Relaxed structures from a DFT study of a Si vacancy near the interface of HfO2/SiO2 on Si(110)

They can include metastable forms and reference structures, such as a clean host or a free molecule. Learned potentials proposed many of the starting structures, and made any amorphous part.

A periodic cell (H4Hf34O130Si121, charge -2), relaxed in r2SCAN:
289
Lattice="10.8885 0 0 0 11.549 0 -0.6497 0.8591 35.8661" pbc="T T T"
Si 2.424 5.887 0.306
Si 6.847 8.025 0.283
Si 2.476 9.918 0.271
Si 6.79 4.011 0.404
Si 8.094 5.998 0.441
Si 1.159 7.927 0.363
Si 8.01 10.106 0.354
Si 1.24 0.336 0.594
Si 6.607 0.431 0.551
Si 2.656 2.199 0.574
Si 8.186 2.154 0.645
H 10.806 3.889 0.684
Si 1.308 4.034 1.211
Si 4.045 6.054 2.078
Si 5.35 8.011 2.119
Si 3.87 9.827 2.176
Si 5.383 4.096 2.299
Si 10.681 7.917 2.314
Si 9.355 9.914 2.31
Si 5.238 0.159 2.366
Si 4.062 2.144 2.406
Si 10.728 0.285 2.463
Si 9.375 5.91 2.467
Si 9.44 2.262 2.626
Si 1.432 4.096 3.603
Si 2.668 6.043 4.039
Si 2.611 2.167 4.224
Si 6.669 4.109 4.247
Si 7.869 6.154 4.212
Si 1.225 7.919 4.174
Si 6.523 8.014 4.151
Si 2.587 9.824 4.178
Si 7.996 9.841 4.237
Si 6.558 0.138 4.269
Si 1.279 0.219 4.266
Si 7.851 2.041 4.294
Si 10.115 4.085 4.268
Si 9.432 5.896 5.916
Si 9.467 2.267 5.986
Si 10.72 0.249 6.101
Si 5.272 4.09 6.126
Si 3.882 5.989 6.091
Si 5.229 7.922 6.1
Si 10.745 7.856 6.091
Si 9.411 9.82 6.124
Si 5.228 0.213 6.171
Si 3.908 2.176 6.174
Si 3.895 9.835 6.152
Si 1.005 4.062 7.873
Si 8.099 5.935 7.903
Si 1.216 0.239 7.987
Si 6.696 0.254 8.008
Si 2.493 2.228 8.046
Si 8.1 2.19 7.971
Si 6.673 4.063 8.017
Si 2.501 5.893 8.03
Si 1.22 7.88 8.021
Si 6.68 7.858 7.95
Si 7.994 9.819 8.018
Si 2.526 9.835 8.053
Si 9.429 5.975 9.847
Si 10.689 11.752 9.829
Si -0.146 7.912 9.927
Si 5.281 7.869 9.875
Si 9.36 9.825 9.94
Si 5.293 11.783 9.913
Si 3.888 2.157 9.952
Si 9.421 2.164 9.953
Si 5.325 4.035 9.959
Si -0.102 4.081 9.965
Si 3.915 5.931 9.956
Si 3.946 9.833 9.96
Si 8.098 5.995 11.742
Si 6.703 7.875 11.736
Si 1.138 11.744 11.703
Si 2.388 2.183 11.811
Si 6.853 4.026 11.781
Si 1.259 7.874 11.828
Si 6.672 11.784 11.814
Si 8.122 2.067 11.928
Si 2.561 5.941 11.937
Si 8.028 9.828 11.899
Si 2.545 9.851 11.91
Si 1.034 4.077 12.066
Si 5.38 4.098 13.516
Si 5.162 0.439 13.578
Si 3.834 2.341 13.576
Si 5.382 8.002 13.637
Si 9.302 5.992 13.748
Si -0.065 7.791 13.733
Si 4.1 9.925 13.703
Si -0.119 11.706 13.658
Si 4.066 6.003 13.766
Si 9.487 9.689 13.792
Si 9.237 1.9 14.063
Si 10.473 3.989 14.105
O 1.237 11.827 14.663
H 5.875 0.689 14.836
H 8.321 6.217 14.852
O 6.347 8.329 14.943
O 3.284 2.773 15.123
O 5.63 3.959 15.204
O 0.826 7.82 15.168
O 3.495 5.481 15.276
O 8.76 9.345 15.26
O 3.845 9.721 15.348
O 8.26 1.47 15.38
O 0.252 4.223 15.652
Si 4.096 4.036 15.815
Si 7.279 9.223 15.893
O 6.843 10.777 16.123
Si 1.239 11.529 16.231
O 0.403 10.155 16.429
Si 7.614 0.587 16.589
Si 0.909 8.621 16.55
Si 3.433 9.908 16.868
O 2.678 11.346 16.943
O 0.496 1.157 16.997
Si -0.133 4.494 17.175
O 2.407 8.676 17.179
O 7.196 8.48 17.327
O 4.03 3.932 17.422
O 9.404 5.387 17.354
O 6.531 1.419 17.505
O 8.777 11.663 17.637
O -0.051 7.996 17.673
O 10.403 3.171 18.043
O 1.058 5.236 18.004
O 4.518 9.91 18.084
Si 0.463 1.927 18.386
O 7.043 5.872 18.639
Si 8.636 5.751 18.701
O 1.923 2.314 19.005
Si 6.503 1.798 19.084
Hf 6.841 7.934 19.14
O 8.969 7.328 19.161
Si 10.473 7.995 19.22
O 7.3 3.159 19.34
Hf 3.634 3.705 19.319
Hf 9.111 11.134 19.475
O -0.116 1.01 19.635
Si 1.238 5.536 19.604
Si 4.206 9.47 19.63
O 4.992 2.053 19.732
O 4.759 7.895 19.653
O 2.825 5.574 19.853
O 7.696 9.62 19.863
O 7.244 0.609 19.959
O 0.567 6.974 19.995
O 10.366 9.435 19.958
O 8.986 4.987 20.091
O 2.71 9.782 20.111
O 0.568 4.359 20.489
O 5.008 4.766 20.49
Hf 6.983 4.547 20.716
O 5.201 10.119 20.73
O 6.679 6.71 21.007
Hf 1.596 1.47 21.063
O 2.984 2.954 21.135
Hf 4.469 6.624 21.395
O 9.019 11.29 21.525
Hf 6.891 10.754 21.576
O 3.162 12.022 21.764
Hf 10.08 4.665 21.922
Hf 4.576 2.097 21.966
O 3.067 7.951 22.006
O 0.709 11.191 21.983
O 6.375 3.052 22.053
O 9.528 7.432 22.087
Hf 2.474 9.988 22.119
Hf 9.974 9.422 22.211
O 8.055 5.016 22.533
O 7.773 9.202 22.573
O 5.645 11.998 22.616
O 9.437 2.87 22.676
O 1.005 2.145 22.835
O 3.387 5.566 22.799
Hf 7.708 7.122 22.798
O 0.928 8.774 22.933
O 0.506 5.545 22.996
O 5.583 7.401 23.096
Hf 10.124 0.867 23.222
Hf 1.77 6.977 23.447
O 3.738 2.868 23.724
Hf 7.567 2.91 23.739
O 3.771 10.015 23.742
O 8.226 0.978 23.897
O 9.767 10.475 23.877
O 5.955 4.678 24.437
Hf 3.989 4.811 24.531
Hf 4.859 8.486 24.617
O 6.274 10.119 24.617
Hf 4.963 11.671 24.571
O 8.309 6.744 24.746
O 6.032 1.873 24.78
Hf 1.889 2.267 24.754
O 3.307 7.129 24.832
O 0.169 1.115 25.013
O 3.117 0.743 25.265
O 2.054 4.252 25.27
O 0.664 6.791 25.362
Hf 8.266 10.526 25.4
O 7.938 3.52 25.639
Hf 7.127 5.449 26.005
O 5.836 7.077 25.996
O 9.725 9.225 26.002
Hf 9.78 7.34 26.114
O 8.85 12.007 26.493
O 3.861 5.405 26.643
O 4.492 9.236 26.601
O 5.278 11.803 26.635
Hf 6.418 2.342 26.73
Hf 1.722 5.65 26.807
O 1.575 2.02 26.894
O 7.354 9.775 27.041
Hf -0.124 12.038 27.059
O 4.373 2.557 27.176
O 8.56 6.131 27.315
Hf 3.239 0.774 27.42
O 6.198 4.278 27.388
O 1.712 10.817 27.41
Hf 4.429 7.331 27.46
O 0.122 4.64 27.565
O 2.417 7.53 27.619
Hf 5.732 10.187 27.923
O -0.153 7.4 27.98
Hf 1.082 9.015 28.302
Hf 4.378 4.16 28.434
O -0.458 1.738 28.48
O 6.768 1.694 28.529
O 2.439 4.52 28.468
O 10.338 10.417 28.493
Hf 1.01 3.018 28.735
O 5.34 8.488 28.936
Hf 9.746 5.657 28.974
O 4.869 6.046 29.022
O 4.288 11.421 29.012
O 2.614 1.804 29.259
O 7.948 11.271 29.57
O 8.241 4.584 29.703
Si 9.414 10.614 29.825
Si 7.267 1.151 29.954
O 0.196 4.373 30.125
O 1.645 8.89 30.124
O 4.642 3.275 30.332
O 9.091 9.168 30.37
Hf 4.08 1.122 30.605
O 8.322 2.16 30.616
O 9.706 6.742 30.616
Hf 5.316 7.193 30.649
O 6.006 0.893 30.92
O 10.266 11.495 30.86
Si 8.156 3.714 31.059
O 7.181 7.488 31.074
Si 8.741 7.865 31.241
O 3.921 8.35 31.357
O 0.403 2.297 31.518
Si 2.331 8.431 31.548
Si 0.048 3.886 31.691
Si 5.165 4.023 31.741
O 4.796 5.571 31.701
O 6.769 3.883 31.855
O 1.744 6.999 32.012
Si -0.288 0.917 32.095
O 9.381 4.07 32.08
O 3.254 11.751 32.106
O 1.107 4.59 32.676
O 1.974 9.492 32.692
O 9.001 8.24 32.781
O 9.274 1.241 32.946
O 4.416 3.11 32.86
O 0.805 11.759 33.018
Si 2.228 11.023 33.142
Si 1.249 6.114 33.276
O -0.251 6.462 33.723
Si 9.579 7.601 34.139
Si 4.386 3.123 34.512
Si 9.062 1.29 34.557
O 2.201 6.322 34.575
O 2.676 11 34.694
O 5.18 4.475 34.946
H 5.351 8.795 34.914
O 5.096 1.767 35.048
O 8.242 2.607 35.029
O 2.84 3.168 34.991
O 8.422 6.867 34.968
O -0.57 8.78 34.955
O 8.365 11.43 34.966
O -0.343 1.451 35.134

A periodic cell (H4Hf34O130Si121, charge +2), relaxed in HSE06:
289
Lattice="10.8885 0 0 0 11.549 0 -0.6497 0.8591 35.8661" pbc="T T T"
Si 2.359 5.878 0.178
Si 2.534 9.884 0.225
Si 7.976 6.043 0.253
Si 1.15 7.939 0.305
Si 6.654 8.005 0.261
Si 6.728 4.004 0.358
Si 7.828 10.08 0.352
Si 8.079 2.092 0.513
Si 2.53 2.176 0.485
Si 1.21 0.239 0.551
Si 6.441 0.45 0.551
Si 1.065 3.988 0.62
Si 3.874 5.979 2.099
Si 9.306 6.024 2.228
Si 5.279 7.916 2.199
Si 3.875 9.832 2.214
Si 9.311 9.88 2.246
Si 5.307 4.094 2.284
Si 10.709 7.949 2.274
Si 10.754 0.189 2.45
Si 5.095 0.275 2.423
Si 9.44 2.123 2.402
Si 3.814 2.261 2.448
Si 10.64 4.111 2.527
Si 2.533 6.026 4.142
Si 6.604 0.169 4.224
Si 7.935 2.132 4.184
Si 6.636 4.098 4.219
Si 8.039 5.983 4.182
Si 6.624 7.892 4.158
Si 1.194 7.966 4.184
Si 2.582 9.848 4.188
Si 7.987 9.808 4.183
Si 1.239 0.232 4.293
Si 2.393 2.287 4.37
Si 0.968 4.27 4.519
Si 9.563 5.849 5.976
Si 5.272 0.208 6.132
Si 3.931 2.157 6.135
Si 5.287 4.074 6.129
Si 3.926 5.995 6.067
Si -0.109 7.862 6.118
Si 5.304 7.893 6.085
Si 3.945 9.817 6.115
Si 9.322 9.756 6.127
Si 9.127 1.79 6.161
Si 10.763 11.671 6.159
Si 8.148 5.883 7.927
Si 2.601 2.071 8.045
Si 6.655 4.058 8.034
Si 2.62 6.018 8.036
Si 6.694 7.813 7.965
Si 6.628 11.717 8.043
Si 1.224 7.92 8.059
Si 2.612 9.811 8.057
Si 7.988 9.775 8.061
Si 1.224 11.711 8.053
Si 7.992 2.132 8.16
Si 1.445 4.051 8.381
Si 9.447 5.986 9.872
Si 5.312 7.85 9.903
Si -0.177 11.693 9.886
Si 3.906 2.147 10.038
Si 9.437 2.09 10.032
Si 5.338 4.027 9.989
Si 3.939 5.917 10.048
Si -0.116 7.908 9.974
Si 3.949 9.794 10.008
Si 9.354 9.794 9.978
Si 5.279 11.74 9.969
Si -0.152 4.055 10.093
Si 6.875 4.012 11.794
Si 8.111 5.98 11.761
Si 6.723 7.855 11.758
Si 1.153 11.704 11.755
Si 6.678 11.761 11.847
Si 2.382 2.148 11.855
Si 1.263 7.857 11.879
Si 8.043 9.807 11.939
Si 8.12 2.046 11.983
Si 2.565 5.93 11.993
Si 2.563 9.818 11.962
Si 1.064 4.054 12.156
Si 5.387 4.093 13.517
Si 5.168 0.426 13.604
Si 3.858 2.334 13.596
Si 5.415 7.993 13.668
Si -0.112 11.703 13.701
Si 4.099 6.002 13.802
Si 9.288 5.983 13.775
Si -0.064 7.764 13.789
Si 9.509 9.678 13.848
Si 4.133 9.906 13.752
Si 9.231 1.879 14.121
Si 10.434 3.982 14.162
O 1.251 11.883 14.647
H 5.918 0.698 14.828
H 8.266 6.198 14.836
O 6.413 8.326 14.912
O 3.308 2.787 15.101
O 5.649 3.947 15.171
O 0.839 7.76 15.178
O 3.534 5.468 15.272
O 8.775 9.319 15.271
O 8.252 1.462 15.383
O 3.9 9.663 15.361
O 0.24 4.231 15.641
Si 4.13 4.025 15.847
Si 7.293 9.222 15.936
O 6.869 10.786 16.067
Si 1.277 11.522 16.219
O 0.465 10.128 16.29
Si 7.634 0.568 16.634
Si 0.932 8.603 16.555
Si 3.463 9.884 16.891
O 2.728 11.328 16.875
O 0.525 1.114 17.005
Si -0.142 4.489 17.193
O 2.429 8.658 17.157
O 9.385 5.361 17.332
O 7.182 8.484 17.336
O 4.068 3.906 17.419
O 6.553 1.405 17.515
O 8.813 11.626 17.615
O -0.053 8.046 17.668
O 10.424 3.135 17.994
O 1.043 5.253 17.974
O 4.532 9.906 18.092
Si 0.493 1.911 18.392
O 7.051 5.892 18.619
Si 8.636 5.748 18.695
O 1.944 2.305 18.99
Si 6.527 1.801 19.104
O 8.99 7.323 19.134
Hf 6.858 7.932 19.191
Si 10.483 8 19.228
O 7.309 3.171 19.322
Hf 3.665 3.712 19.354
Hf 9.129 11.125 19.495
O -0.096 1.002 19.624
Si 1.246 5.534 19.584
O 5.021 2.051 19.739
O 4.782 7.908 19.663
Si 4.239 9.483 19.66
O 2.83 5.556 19.799
O 7.73 9.621 19.865
O 7.28 0.612 19.953
O 0.596 6.981 19.962
O 10.386 9.438 19.956
O 8.994 4.981 20.07
O 2.75 9.81 20.126
O 0.568 4.364 20.454
O 5.023 4.787 20.499
Hf 6.999 4.548 20.72
O 5.259 10.128 20.724
O 6.714 6.725 20.998
Hf 1.619 1.451 21.068
O 3.009 2.942 21.117
Hf 4.5 6.649 21.43
O 9.045 11.287 21.522
Hf 6.928 10.769 21.606
O 3.181 12.029 21.799
Hf 10.1 4.654 21.918
Hf 4.597 2.102 21.986
O 3.099 7.97 22.019
O 0.729 11.197 21.981
O 6.398 3.06 22.053
O 9.555 7.455 22.091
Hf 2.495 9.995 22.145
Hf 10.005 9.436 22.234
O 8.084 5.033 22.506
O 7.798 9.211 22.584
O 5.664 12.005 22.625
O 9.449 2.881 22.699
O 1.017 2.158 22.81
O 3.404 5.579 22.785
Hf 7.749 7.124 22.806
O 0.958 8.783 22.942
O 0.524 5.548 22.974
O 5.617 7.392 23.095
Hf 10.142 0.881 23.238
Hf 1.784 6.975 23.449
O 3.76 2.896 23.712
Hf 7.578 2.898 23.752
O 3.791 10.014 23.76
O 8.232 0.972 23.873
O 9.796 10.493 23.89
O 5.981 4.681 24.448
Hf 4.016 4.844 24.528
Hf 4.888 8.484 24.62
O 6.287 10.118 24.629
Hf 4.97 11.67 24.576
Hf 1.912 2.301 24.728
O 8.336 6.719 24.748
O 6.053 1.865 24.804
O 3.34 7.102 24.827
O 0.199 1.158 25.003
O 3.131 0.78 25.25
O 2.094 4.28 25.265
O 0.691 6.802 25.356
Hf 8.28 10.531 25.414
O 7.949 3.513 25.648
Hf 7.149 5.44 26.009
O 5.864 7.08 25.998
O 9.695 9.199 25.998
Hf 9.8 7.325 26.114
O 8.898 12.022 26.468
O 4.508 9.223 26.588
O 5.245 11.802 26.634
Hf 6.444 2.342 26.746
O 3.895 5.413 26.656
Hf 1.756 5.681 26.8
O 1.601 2.054 26.877
Hf -0.097 12.076 27.046
O 7.364 9.859 27.087
O 4.41 2.56 27.212
O 8.585 6.133 27.325
Hf 3.246 0.8 27.399
O 6.232 4.272 27.407
O 1.733 10.835 27.371
Hf 4.457 7.337 27.459
O 0.143 4.68 27.574
O 2.445 7.547 27.606
Hf 5.709 10.208 27.908
O -0.127 7.417 27.983
Hf 1.117 9.041 28.268
Hf 4.398 4.191 28.418
O 6.828 1.618 28.516
O -0.419 1.761 28.485
O 2.458 4.564 28.474
O -0.488 10.47 28.491
Hf 1.038 3.055 28.683
O 5.327 8.512 28.942
Hf 9.765 5.676 28.972
O 4.907 6.067 29.034
O 4.279 11.434 29.009
O 2.627 1.837 29.259
O 8.245 4.636 29.739
O 8.056 11.302 29.703
Si 9.524 10.655 29.847
Si 7.308 1.16 29.974
O 0.185 4.329 30.143
O 1.735 8.96 30.083
O 4.664 3.299 30.331
O 9.245 9.181 30.343
Hf 4.095 1.14 30.566
O 8.322 2.204 30.647
O 9.728 6.741 30.649
Hf 5.355 7.241 30.629
O 6.018 0.917 30.908
O -0.458 11.485 30.898
O 7.218 7.582 31.044
Si 8.154 3.755 31.076
Si 8.783 7.912 31.191
O 3.977 8.39 31.404
Si 2.387 8.498 31.499
O 0.412 2.322 31.696
Si 0.029 3.902 31.709
Si 5.178 4.067 31.71
O 4.828 5.613 31.71
O 6.771 3.907 31.894
O 1.765 7.068 31.95
Si -0.232 0.901 32.148
O 9.37 4.093 32.122
O 3.269 11.815 32.13
O 1.066 4.673 32.687
O 9.007 8.34 32.743
O 1.988 9.533 32.669
O 4.396 3.162 32.843
O 9.263 1.105 32.95
Si 2.267 11.049 33.126
Si 1.265 6.202 33.194
O 0.838 11.797 33.16
O -0.182 6.632 33.757
Si 9.559 7.697 34.079
Si 8.908 1.168 34.502
Si 4.318 3.124 34.453
O 2.252 6.393 34.505
O 2.747 10.956 34.7
O 8.112 2.524 34.933
O 8.371 6.923 34.866
O 8.073 11.378 34.908
O 4.991 1.76 35.039
O 2.788 3.143 34.984
O 5.082 4.466 34.978
H 5.084 8.845 34.954
O 10.205 8.854 35.023
O -0.593 1.235 35.294
H -0.62 4.678 35.428

A periodic cell (H4Hf34O130Si121, charge +1, net moment 1 μB), relaxed in HSE06:
289
Lattice="10.8885 0 0 0 11.549 0 -0.6497 0.8591 35.8661" pbc="T T T"
Si 2.366 5.893 0.197
Si 2.538 9.902 0.247
Si 7.977 6.064 0.261
Si 1.156 7.955 0.318
Si 6.662 8.03 0.279
Si 6.73 4.02 0.371
Si 7.839 10.104 0.381
Si 8.087 2.113 0.539
Si 2.537 2.194 0.508
Si 1.214 0.26 0.573
Si 6.445 0.473 0.577
Si 1.073 4.004 0.641
Si 3.884 5.997 2.111
Si 9.312 6.041 2.227
Si 5.288 7.932 2.216
Si 3.889 9.854 2.226
Si 5.312 4.108 2.298
Si 10.712 7.97 2.282
Si 9.319 9.905 2.268
Si 9.429 2.148 2.437
Si 10.758 0.221 2.47
Si 5.1 0.303 2.45
Si 3.803 2.287 2.48
Si 10.644 4.13 2.54
Si 2.525 6.045 4.139
Si 6.622 0.202 4.235
Si 6.666 4.09 4.219
Si 8.059 5.985 4.189
Si 6.646 7.896 4.167
Si 1.207 7.998 4.189
Si 7.988 9.827 4.201
Si 2.586 9.883 4.192
Si 1.236 0.263 4.324
Si 7.974 2.131 4.258
Si 2.357 2.34 4.401
Si 0.902 4.351 4.575
Si 9.673 5.791 5.92
Si 5.278 0.213 6.137
Si 3.935 2.167 6.133
Si 5.304 4.077 6.126
Si 3.933 5.992 6.057
Si 5.311 7.892 6.084
Si 10.77 7.866 6.107
Si 3.956 9.821 6.115
Si 9.348 9.771 6.13
Si 10.721 0.15 6.161
Si 9.32 2.029 6.186
Si 8.197 5.847 7.876
Si 6.728 7.784 7.946
Si 2.608 2.052 8.045
Si 6.688 4.031 8.026
Si 2.614 6.005 8.02
Si 1.225 7.911 8.042
Si 2.613 9.802 8.05
Si 7.988 9.768 8.047
Si 1.222 11.697 8.028
Si 8.007 2.09 8.115
Si 6.632 11.718 8.052
Si 1.456 4.027 8.393
Si 9.457 5.969 9.849
Si 5.324 7.826 9.88
Si -0.171 11.689 9.873
Si 3.917 2.127 10.034
Si 9.422 2.078 10.009
Si 5.348 4.011 9.97
Si 3.942 5.896 10.033
Si -0.113 7.896 9.96
Si 3.952 9.769 9.998
Si 9.36 9.786 9.961
Si 5.277 11.712 9.959
Si -0.153 4.035 10.093
Si 8.116 5.963 11.737
Si 6.726 7.836 11.746
Si 1.157 11.688 11.743
Si 6.876 3.995 11.783
Si 6.677 11.744 11.836
Si 2.391 2.132 11.853
Si 1.262 7.838 11.869
Si 2.562 9.796 11.947
Si 8.043 9.791 11.92
Si 8.121 2.027 11.97
Si 2.568 5.914 11.982
Si 1.069 4.035 12.148
Si 5.395 4.077 13.511
Si 5.172 0.405 13.596
Si 3.866 2.317 13.594
Si 5.417 7.978 13.656
Si 4.128 9.887 13.735
Si -0.113 11.684 13.685
Si 4.102 5.983 13.789
Si 9.291 5.964 13.754
Si -0.068 7.751 13.774
Si 9.502 9.662 13.827
Si 9.231 1.863 14.102
Si 10.439 3.965 14.145
O 1.245 11.854 14.647
H 5.911 0.663 14.831
H 8.268 6.175 14.816
O 6.401 8.315 14.918
O 3.319 2.768 15.107
O 5.657 3.938 15.172
O 0.827 7.758 15.175
O 3.538 5.455 15.268
O 8.771 9.314 15.262
O 8.259 1.448 15.381
O 3.886 9.652 15.351
O 0.233 4.216 15.64
Si 4.137 4.014 15.837
Si 7.292 9.21 15.925
O 6.868 10.773 16.085
Si 1.271 11.51 16.218
O 0.45 10.122 16.321
Si 7.636 0.562 16.625
Si 0.924 8.594 16.551
Si 3.456 9.87 16.877
O 2.721 11.314 16.879
O 0.53 1.113 17.003
Si -0.147 4.478 17.185
O 2.421 8.646 17.156
O 9.382 5.352 17.336
O 7.188 8.472 17.333
O 4.074 3.903 17.416
O 6.557 1.401 17.513
O 8.812 11.627 17.62
O -0.053 8.026 17.67
O 10.42 3.129 18
O 1.036 5.24 17.975
O 4.526 9.89 18.083
Si 0.492 1.906 18.387
O 7.049 5.882 18.629
Si 8.635 5.742 18.696
O 1.943 2.304 18.991
Si 6.528 1.797 19.099
O 8.986 7.316 19.139
Hf 6.857 7.929 19.179
Si 10.482 7.99 19.227
O 7.308 3.166 19.326
Hf 3.665 3.706 19.342
Hf 9.132 11.121 19.489
O -0.093 0.996 19.624
Si 1.241 5.522 19.582
Si 4.234 9.476 19.649
O 5.022 2.047 19.738
O 4.78 7.902 19.665
O 2.826 5.547 19.798
O 7.728 9.616 19.863
O 7.281 0.609 19.954
O 0.588 6.967 19.967
O 10.384 9.428 19.957
O 8.993 4.978 20.075
O 2.747 9.803 20.124
O 0.566 4.353 20.46
O 5.02 4.783 20.499
Hf 6.995 4.547 20.719
O 5.253 10.127 20.713
O 6.709 6.721 21.002
Hf 1.617 1.454 21.065
O 3.009 2.939 21.116
Hf 4.499 6.645 21.427
O 9.043 11.284 21.521
Hf 6.923 10.764 21.595
O 3.178 12.027 21.795
Hf 10.097 4.653 21.918
Hf 4.595 2.099 21.982
O 3.096 7.966 22.018
O 0.727 11.195 21.98
O 6.395 3.058 22.055
O 9.551 7.452 22.094
Hf 2.493 9.994 22.14
Hf 10 9.433 22.231
O 8.08 5.029 22.509
O 7.794 9.209 22.582
O 5.662 12 22.622
O 9.448 2.878 22.699
O 1.016 2.155 22.812
O 3.4 5.577 22.787
Hf 7.742 7.123 22.805
O 0.955 8.781 22.939
O 0.522 5.547 22.974
O 5.612 7.394 23.097
Hf 10.141 0.878 23.236
Hf 1.782 6.974 23.446
O 3.755 2.894 23.712
Hf 7.577 2.898 23.751
O 3.788 10.013 23.758
O 8.233 0.973 23.877
O 9.794 10.49 23.889
O 5.974 4.683 24.449
Hf 4.01 4.842 24.53
Hf 4.883 8.484 24.622
O 6.283 10.118 24.63
Hf 4.968 11.669 24.575
Hf 1.91 2.298 24.731
O 8.331 6.72 24.748
O 6.05 1.865 24.798
O 3.335 7.105 24.826
O 0.197 1.154 25.003
O 3.129 0.778 25.252
O 2.089 4.278 25.267
O 0.688 6.8 25.355
Hf 8.277 10.532 25.412
O 7.943 3.515 25.647
Hf 7.143 5.443 26.009
O 5.859 7.082 26
O 9.689 9.197 25.996
Hf 9.797 7.323 26.114
O 8.897 12.019 26.47
O 4.505 9.227 26.592
O 5.246 11.807 26.635
Hf 6.432 2.347 26.743
O 3.889 5.416 26.657
Hf 1.752 5.682 26.804
O 1.596 2.053 26.88
Hf -0.099 12.077 27.049
O 7.359 9.858 27.081
O 4.399 2.566 27.206
O 8.581 6.132 27.323
Hf 3.243 0.802 27.404
O 6.222 4.277 27.404
O 1.729 10.836 27.375
Hf 4.453 7.338 27.463
O 0.141 4.681 27.575
O 2.44 7.549 27.609
Hf 5.709 10.209 27.913
O -0.13 7.418 27.98
Hf 1.109 9.043 28.275
Hf 4.394 4.191 28.427
O 6.816 1.646 28.518
O -0.426 1.765 28.483
O 2.455 4.562 28.475
O -0.494 10.474 28.493
Hf 1.031 3.057 28.693
O 5.332 8.51 28.942
Hf 9.76 5.678 28.979
O 4.9 6.068 29.036
O 4.277 11.436 29.009
O 2.622 1.836 29.258
O 8.24 4.635 29.737
O 8.036 11.31 29.672
Si 9.5 10.658 29.842
Si 7.297 1.169 29.97
O 0.181 4.338 30.143
O 1.721 8.959 30.088
O 4.652 3.3 30.338
O 9.2 9.183 30.321
Hf 4.087 1.141 30.576
O 8.316 2.206 30.646
O 9.718 6.754 30.642
Hf 5.347 7.237 30.639
O 6.011 0.917 30.906
O -0.499 11.489 30.9
Si 8.148 3.757 31.078
O 7.208 7.573 31.063
Si 8.772 7.919 31.198
O 3.967 8.393 31.392
Si 2.377 8.497 31.508
O 0.398 2.324 31.676
Si 0.025 3.906 31.713
Si 5.167 4.064 31.724
O 4.817 5.611 31.71
O 6.763 3.91 31.887
O 1.761 7.065 31.951
O 9.364 4.099 32.117
O 3.263 11.81 32.127
Si -0.253 0.907 32.15
O 1.064 4.674 32.685
O 9.018 8.363 32.737
O 1.987 9.534 32.673
O 4.393 3.161 32.855
O 9.255 1.127 32.963
Si 2.259 11.052 33.135
O 0.83 11.796 33.137
Si 1.255 6.205 33.204
O -0.204 6.63 33.73
Si 9.559 7.712 34.082
Si 8.919 1.187 34.527
Si 4.326 3.133 34.474
O 2.238 6.408 34.507
O 2.735 10.972 34.703
O 8.359 6.952 34.856
O 8.084 11.399 34.929
O 5.003 1.77 35.048
O 8.129 2.544 34.956
O 2.797 3.156 35.001
O 5.097 4.478 34.973
H 5.098 8.879 34.966
O 10.228 8.861 35.012
O -0.562 1.245 35.28
H -0.6 4.7 35.435
